Calculated properties

Calculations on a HgAgZr4Hf2(110) slab in Pmmm, No. 47 with r²SCAN+rVV10 yield a γ_surf of 2.1 J/m^2. With r²SCAN, we obtain for Ti9C6Bi2 in Cm, No. 8 an atomic volume of 14 Å3/atom. With r²SCAN+rVV10, we obtain for an InScSe3(010) slab in Cmc21, No. 36 a γ_surf of 0.1 J/m^2. With r²SCAN, we obtain for GaBe2Th3Si4 in P-3m1, No. 164 a shear modulus μ of 58 GPa and a modulus of elasticity in tension of 147 GPa. With HSE06, we obtain for NiMgO3 in P-31c, No. 163 a theoretical band gap of 2.8 eV. With PBEsol, we obtain for Ni4ScSi in Cmmm, No. 65 a density of 6.88 g/cm^3 and a N(EF) of 0.64 per eV per atom. With r²SCAN, we obtain for Ag3SbS3 in P21/c a shear modulus μ of 10 GPa and a modulus of elasticity in tension of 28 GPa. With r²SCAN, we obtain for Ni4KP3 in P4/mmm, No. 123 an E_form of -0.5 eV atom⁻¹. With r²SCAN, we obtain for interstitial He in USc6C6 in P1 a binding energy for single-He insertion of -0.70 eV, a volume change on inserting one He atom of 3.6 Å3 and a change in total magnetic moment of the cell on adding one He atom of 0.00 μB. Calculations on a Zn7CuLi24P4(0001) slab in P3m1, No. 156 with r²SCAN yield a molecular N2 adsorption energy (DFT, r2SCAN) of -1.37 eV. Calculations on Ca2Hf3O8 in P-1 with HSE06 yield an E_form of -3.4 eV atom⁻¹. Calculations on Ti3MgO7 in P-1, No. 2 with r²SCAN yield a theoretical band gap of 3.1 eV. With r²SCAN, we obtain for GaAlSiO5 in Pnma a shear modulus μ of 84 GPa and a modulus of elasticity in tension of 217 GPa. With r²SCAN+rVV10, we obtain for PtGeS in P213, No. 198 an atomic volume of 17 Å3/atom. With r²SCAN+rVV10, we obtain for a Be3ZnTe4(11-20) slab in P3m1, No. 156 an ionization potential (IP) of 5.4 eV. With G0W0 from r²SCAN (with r²SCAN's spin-orbit coupling added), we obtain for AgInI2 in I4/mcm a theoretical minimum direct band gap (G0W0+SOC) of 1.64 eV and a theoretical offset of the smallest direct gap above the band gap in G0W0 with SOC of 0.00 eV.